{"formula": "rhombohedral Nd(HCO2)3", "sg": "#160", "xc": "DFT-r2SCAN", "electron Fröhlich coupling constant": 3.80, "binding energy of the electron polaron [meV]": 204, "effective mass of the electron polaron [m_0]": 3.2, "mean longitudinal optical phonon energy [meV]": 51}
{"formula": "hardystonite (ZnCa2Si2O7)", "case": "conduction electrons", "xc": "HSE06 with spin–orbit coupling", "thermopower S with 1e+18 carriers/cm³ at 900 K [μV K⁻¹]": -540, "thermopower S with 1e+19 carriers/cm³ at 900 K [μV K⁻¹]": -343, "thermopower S with 1e+20 carriers/cm³ at 900 K [μV K⁻¹]": -160}
{"formula": "pekovite (SrSi2B2O8)", "case": "conduction electrons", "xc": "HSE06 with spin–orbit coupling", "(S²σ/τ)_max at T = 300 K [×10¹⁰ W/(m K² s)]": 3.0, "(S²σ/τ)_max at T = 600 K [×10¹⁰ W/(m K² s)]": 8.2, "(S²σ/τ)_max at T = 900 K [×10¹⁰ W/(m K² s)]": 15}
{"formula": "monoclinic SrB2S4", "sg": "#14", "xc": "DFT-r2SCAN", "RMS atomic displacement (Sr, a axis, 298 K) [angstrom]": 0.108, "b-axis RMS displacement of Sr at 298 K [angstrom]": 0.117, "rms displacement of Sr along c at 298 K [angstrom]": 0.126, "RMS atomic displacement (B, a axis, 298 K) [angstrom]": 0.094, "b-axis RMS displacement of B at 298 K [angstrom]": 0.086, "rms displacement of B along c at 298 K [angstrom]": 0.088}
{"formula": "Li2TaNbO4", "sg": "P-6m2", "case": "at 300 K", "xc": "DFT-r2SCAN", "phonon frequency below which 50% of the heat is carried for a grain size of 100 nm [cm⁻¹]": 180, "phonon frequency below which 90% of the heat is carried for a grain size of 100 nm [cm⁻¹]": 299}
{"formula": "orthorhombic AlAuTe2", "sg": "#72", "case": "p-type carriers", "xc": "r2SCAN with spin–orbit coupling", "thermopower S with 1e+18 carriers/cm³ at 900 K [μV K⁻¹]": 557, "thermopower S with 1e+19 carriers/cm³ at 900 K [μV K⁻¹]": 366, "thermopower S with 1e+20 carriers/cm³ at 900 K [μV K⁻¹]": 187, "thermopower S with 1e+21 carriers/cm³ at 900 K [μV K⁻¹]": 76}
{"formula": "trigonal Ba3Si6O9N4", "sg": "#143", "case": "conduction electrons", "xc": "HSE06 with spin–orbit coupling", "(S²σ/τ)_max at T = 300 K [×10¹⁰ W/(m K² s)]": 2.7, "(S²σ/τ)_max at T = 600 K [×10¹⁰ W/(m K² s)]": 7.4, "(S²σ/τ)_max at T = 900 K [×10¹⁰ W/(m K² s)]": 12}
{"formula": "monoclinic SrGe3S4", "sg": "#6", "case": "at 300 K", "xc": "DFT-r2SCAN", "lattice thermal conductivity along the a axis within a single 100 nm grain [W m-1 K-1]": 1.0, "single-grain lattice thermal conductivity κ_l (b axis, 100 nm grain) [W m-1 K-1]": 2.7, "lattice thermal conductivity κ_L of an individual 100 nm crystallite along the c axis [W m-1 K-1]": 0.91}
{"formula": "hexagonal HoCsS2", "sg": "#194", "xc": "r2SCAN+rVV10 and r2SCAN", "mean longitudinal optical phonon energy [meV]": 33}
{"formula": "monoclinic AgSnO5P", "sg": "#15", "case": "at 300 K", "xc": "DFT-r2SCAN", "phonon frequency below which 50% of the heat is carried [cm⁻¹]": 73, "phonon frequency below which 90% of the heat is carried [cm⁻¹]": 264}
{"formula": "hexagonal AgBaAs", "sg": "#187", "xc": "r2SCAN+rVV10 and r2SCAN", "remark": "signs depend on the cell's orientation", "piezoelectric charge coefficient d22 [pC/N]": -0.5}
{"formula": "Ba4Mn3HfO12", "sg": "R-3m", "case": "at 300 K", "xc": "r2SCAN+U", "phonon frequency below which 50% of the heat is carried [cm⁻¹]": 59, "phonon frequency below which 90% of the heat is carried [cm⁻¹]": 260}
{"formula": "cubic RhNbGe", "sg": "#216", "xc": "DFT-r2SCAN", "Nb-projected mean phonon frequency [cm⁻¹]": 201, "Rh-projected mean phonon frequency [cm⁻¹]": 190, "Ge-projected mean phonon frequency [cm⁻¹]": 186}
{"formula": "hexagonal AlCaAsO", "sg": "#186", "xc": "DFT-r2SCAN", "remark": "signs depend on the cell's orientation", "ionic Pockels tensor component r13^ion [pm/V]": 1.17, "ionic Pockels tensor component r51^ion [pm/V]": 0.76, "ionic Pockels tensor component r33^ion [pm/V]": -0.58}
{"formula": "Ca3AsP", "sg": "P21/c", "xc": "r2SCAN+rVV10 and r2SCAN", "mean longitudinal optical phonon energy [meV]": 32}
{"formula": "tetragonal InIr2Nb2Sb", "sg": "#122", "case": "conduction electrons", "xc": "r2SCAN with spin–orbit coupling", "remark": "The undoped crystal's own electrons and holes change the coefficient by 10 μV/K or more up to 10¹⁸ per cm³ at 600 K and up to 10¹⁹ at 900 K, and the second set's often at heavier doping and lower temperature too. Those values hang on the gap, and on giving electrons and holes the same relaxation time. HSE06 gives these bands a gap of 1.00 eV", "thermopower S with 1e+18 carriers/cm³ at 600 K [μV K⁻¹]": -512, "thermopower S with 1e+19 carriers/cm³ at 600 K [μV K⁻¹]": -349, "thermopower S with 1e+20 carriers/cm³ at 600 K [μV K⁻¹]": -170, "thermopower S with 1e+21 carriers/cm³ at 600 K [μV K⁻¹]": -50}